DFT results

- As (arsenic) (No. 64): DFT (r2SCAN) net magnetization 0.0 Bohr magnetons per atom
- CrGeO4 (No. 109): r²SCAN+U energy gain of the FM state over the most stable alternative spin configuration 30 meV per magnetic atom